First-principles data

With PBEsol, we obtain for TaRuCo2 (space group P4/mmm, no. 123) (sheared by +1.8% between the [110] and [001] axes) a near-Fermi-level density of states (DOS, window half-width ≈ 0.2 eV) of 1.072 states/eV per atom and a Fermi velocity averaged over the Fermi surface of 3.127 10⁵ m/s.
Calculations on ordered In0.75Al0.25 (space group P4/mmm, no. 123) with WC yield a near-Fermi-level density of states (DOS, window half-width ≈ 0.2 eV) of 0.474 states/eV per atom and a Fermi velocity averaged over the Fermi surface of 10.34 10⁵ m/s.
With r²SCAN, we obtain for TiVMoN3 (space group P3m1, no. 156) (P = 1.5 GPa) a near-Fermi-level density of states (DOS, window half-width ≈ 0.2 eV) of 0.495 states/eV per atom.
With PBEsol, we obtain for TaNb2C3 (space group Immm) (-2.25% uniaxial strain along [001]) a near-Fermi-level density of states (DOS, window half-width ≈ 0.2 eV) of 0.330 states/eV per atom, a strain energy E_s of 9.245 meV per atom and a uniaxial stress σ (positive in tension) of -12.07 GPa.
With PBE, we obtain for LiCaSn2 (space group F-43m, no. 216) a near-Fermi-level density of states (DOS, window half-width ≈ 0.2 eV) of 0.478 states/eV per atom and a Fermi velocity averaged over the Fermi surface of 5.658 10⁵ m/s.
Calculations on TiAg (space group P4/nmm) (on the lattice of TiCd) with WC yield a near-Fermi-level density of states (DOS, window half-width ≈ 0.2 eV) of 0.697 states/eV per atom.
Calculations on TiMoSi (space group F-43m, no. 216) with WC yield a near-Fermi-level density of states (DOS, window half-width ≈ 0.2 eV) of 0.861 states/eV per atom and a Fermi velocity averaged over the Fermi surface of 2.237 10⁵ m/s.
Calculations on L10 NiFe (space group P4/mmm) (at 6 GPa) with r²SCAN yield a near-Fermi-level density of states (DOS, window half-width ≈ 0.2 eV) of 0.523 states/eV per atom, a Fermi velocity averaged over the Fermi surface of 5.614 10⁵ m/s, an electron spin polarization in an energy window around E_F of -51.37 % and a maximum site-projected spin moment of 2.802 μ_B. In the lab, Fe0.5Ni0.5 (alloy, Fm-3m) at ambient pressure shows an ordered moment of 2.6 μB (for Fe, neutron diffraction and magnetometry).
Calculations on NbZrV2Si4 (space group Pmm2, no. 25) (P = 4 GPa) with r²SCAN yield a near-Fermi-level density of states (DOS, window half-width ≈ 0.2 eV) of 0.609 states/eV per atom.
With PBE, we obtain for HfTaWC (space group P-6m2, no. 187) a near-Fermi-level density of states (DOS, window half-width ≈ 0.2 eV) of 0.868 states/eV per atom.
Calculations on Nb5CN4 (space group R-3m) with r2SCAN+D3(BJ) yield a near-Fermi-level density of states (DOS, window half-width ≈ 0.2 eV) of 0.396 states/eV per atom.
With r2SCAN+rVV10, we obtain for PtTe (space group R-3m) (+3% uniaxial strain along [1-100]) a near-Fermi-level density of states (DOS, window half-width ≈ 0.2 eV) of 0.459 states/eV per atom and a Fermi velocity averaged over the Fermi surface of 8.475 10⁵ m/s.
Calculations on ordered Hf0.5Ti0.5Si2 (space group Amm2, no. 38) (-1% axial strain in the [001] direction) with PBE (remark: doubtful: the average over energy may be far from the value at the Fermi level itself, and can even change the other way) yield a near-Fermi-level density of states (DOS, window half-width ≈ 0.2 eV) of 0.242 states/eV per atom.
Calculations on Hf2TiSe6 (space group P-3m1) (+0.8% biaxial strain in the (11-20) plane) with PBE+D3(BJ) (remark: doubtful) yield a near-Fermi-level density of states (DOS, window half-width ≈ 0.2 eV) of 0.142 states/eV per atom.
With PBEsol, we obtain for rubidium (space group Im-3m, no. 229) a near-Fermi-level density of states (DOS, window half-width ≈ 0.2 eV) of 0.891 states/eV per atom and a Fermi velocity averaged over the Fermi surface of 7.337 10⁵ m/s.
Calculations on Ta3W4 (space group R3) with r²SCAN yield a near-Fermi-level density of states (DOS, window half-width ≈ 0.2 eV) of 0.654 states/eV per atom.